Calculated properties

| Compound | System | Functional | Remark | Si–C distance of the forming or breaking bond in the activated complex [Å] | Zn–O distance of the forming or breaking bond in the activated complex [Å] | Si–O distance of the forming or breaking bond in the activated complex [Å] | Zn–C distance of the forming or breaking bond in the activated complex [Å] |
|---|---|---|---|---|---|---|---|
| amorphous HfO2 with 6.7 OH per nm² | reaction O-[C3H9Si]* + ZnEt2 → O-ZnEt* + [C3H9Si]Et (ZnEt2 = diethylzinc) at a full inhibitor layer of (dimethylamino)trimethylsilane (bound by SiMe3(NMe2) + H* → SiC3H9* + C2H7N; 2.5 per nm²), 1.19 nm² cell | r2SCAN+rVV10 | one patch of a glass that a learned potential made | 2.17 | 2.12 | 1.84 | 2.31 |